Simulation summary

crystal, symmetry, case, functional, calculated bandgap [eV]
Zn₃GeO₄, R3m, "biaxial ε∥ = +1%, (0001) plane", rev-vdW-DF2, 0.18